formula & space group & case & functional & remark & computed band gap [eV] \\
\hline
SnTi2PbO6 & R3m & - & hybrid DFT (HSE06) & doubtful: the cells may differ in a second way, such as a distortion that only some of them made, so their differences needn't come from the stated change & 2.8 \\
ordered Ge0.25Si0.75 & Cmcm & - & DFT-PBEsol & - & 0.4 \\
HfZrO4 & P21/c & - & hybrid DFT (HSE06) & - & 5.3 \\
BiLa6S12 & R-3 & - & hybrid DFT (HSE06) & - & 0.0 \\
Hg4SSeTe2 & P-42m & on the lattice of Cd4SSeTe2 & hybrid DFT (HSE06) & - & 0.0 \\
In2AlGaSe4 & I-42m & - & hybrid DFT (HSE06) & - & 0.0 \\
ZnHgSeS & Cc & - & hybrid DFT (HSE06) & - & 1.2 \\
Pb5SnS5Se & P3m1 & +3.6% biaxial strain in the (0001) plane, other dimensions held & hybrid DFT (HSE06) & doubtful: a control may not isolate what it is meant to, or may not be quite as described & 1.0 \\